{"formula": "monolayer H-MoTe2 on a polar monolayer of CuInP2S6", "case": "√3×√3 on 1×1 cells, rotated by 30°, the polar layer strained to fit, as the polar layer's dipole switches from away from H-MoTe2 to toward it", "xc": "HSE06 on r2SCAN+rVV10 geometries", "remark": "not checked against measurements", "change in the valence band offset (H-MoTe2's edge minus the polar layer's) [eV]": -0.592, "change in the conduction band offset (H-MoTe2's edge minus the polar layer's) [eV]": -0.666, "change in the mean electrostatic potential at H-MoTe2's atoms relative to the polar layer's [V]": 0.613}
{"formula": "monolayer GaS on a polar monolayer of CuInP2S6", "case": "√3×√3 on 1×1 cells, rotated by 30°, the polar layer strained to fit, as the polar layer's dipole switches from away from GaS to toward it", "xc": "HSE06 on r2SCAN+rVV10 geometries", "remark": "not checked against measurements", "change in valence band offset (GaS VBM minus polar-layer VBM) [eV]": -0.531, "shift in CB offset, GaS edge minus polar-layer edge [eV]": -0.669, "atom-averaged electrostatic potential shift, GaS minus polar layer [V]": 0.592}
{"formula": "monolayer HfSe2 on a polar monolayer of α-In2Se3-type Ga2Se3", "case": "1×1 on 1×1 cells, the polar layer strained to fit, as the polar layer's dipole switches from away from HfSe2 to toward it", "xc": "rev-vdW-DF2 with spin-orbit coupling", "remark": "not checked against measurements; rough, as the gap is nearly or fully closed", "change in valence band offset (HfSe2 VBM minus polar-layer VBM) [eV]": -0.769, "shift in CB offset, HfSe2 edge minus polar-layer edge [eV]": -0.688, "atom-averaged electrostatic potential shift, HfSe2 minus polar layer [V]": 0.796}
{"formula": "single BN sheet on a polar monolayer Al2Se3 substrate of the α-In2Se3 structure type", "case": "√7×√7 on √3×√3 cells, rotated by 11°, the polar layer strained to fit, as the polar layer's dipole switches from away from BN to toward it", "xc": "HSE06 on r2SCAN+rVV10 geometries", "remark": "not checked against measurements", "change in valence band offset (BN VBM minus polar-layer VBM) [eV]": -1.892, "atom-averaged electrostatic potential shift, BN minus polar layer [V]": 1.878}